{"formula": "InAl3As2Sb2", "sg": "P3m1, #156", "case": "(11-20) surface, film thickness 10.6 Å", "xc": "optB88-vdW", "ionization energy [eV]": 5.01}
{"formula": "sanguite (KCuCl3)", "sg": "P21/c", "case": "(001) surface, 8.6 Å film", "xc": "DFT-PBEsol", "remark": "not the ground state; doubtful", "ionization energy [eV]": 5.85}